crystal	symmetry	method	bulk modulus B [GPa]
Ba3LaZr2Ti2N8	C2/m	r2SCAN+rVV10	125